Computed values

compound, system, functional, remark, "E_B(In 3d) − ⟨E_B(In 3d, defect-free film)⟩ [eV]"
amorphous InGaZnO4 (cooled at 3 K/ps), "In atom (neighbours O at 2.04, 2.07, 2.11 and 2.11 Å; nearest metal Zn at 3.16 Å; 3.92 Å from the defect) at an O vacancy (charge +2; the missing O was bonded to 3 Ga; nearest metals Ga at 1.7 Å, Ga at 2.1 Å, Ga at 2.7 Å, Ga at 2.7 Å and In at 3.3 Å)", HSE06 ΔSCF on r2SCAN geometries, "not checked against measurements; a learned potential made the glass; includes a lasting rearrangement of the glass; without the cell's charged background, about 0.2 eV higher per unit of positive charge", 0.26
amorphous In2O3, "In atom (with a share of the trapped electrons; neighbours O at 2.12, 2.17, 2.23 and 2.30 Å; nearest metal In at 3.02 Å; 2.59 Å from the defect) at interstitial H (charge -1; as a hydroxyl; nearest metals In at 2.6 Å, In at 2.7 Å, In at 2.7 Å, In at 2.8 Å and In at 2.9 Å)", LAK ΔSCF on r2SCAN geometries, "not checked against measurements; a learned potential made the glass; it may ionize in a larger cell; metals trap two of the electrons, and in HSE06 such forms are almost never as stable as charge +1; without the cell's charged background, about 0.2 eV higher per unit of positive charge", -0.51